Computed values

According to HSE06 hybrid DFT, ordered Mg0.75Zn0.25Se in P-43m, no. 215 has a net magnetic moment μ of 0.00 μB/atom. At the r2SCAN meta-GGA level, K2Te3O7 in P-1, no. 2 shows a net magnetic moment μ of 0.00 μB/atom. According to r2SCAN meta-GGA, the copper vanadium oxide Cu3V4O12 in Im-3, no. 204 has a net magnetic moment μ of 0.05 μB/atom. At the HSE06 hybrid DFT level, CdAlSbTe in Pca21 shows a net magnetic moment μ of 0.00 μB/atom.